DFT results

1. SiGeBi2Se6 (P31m): r2SCAN+D3(BJ) V/N 27.7 Å3/atom
2. PtSe (P42/mmc): SG4 V/N 21.2 Å3/atom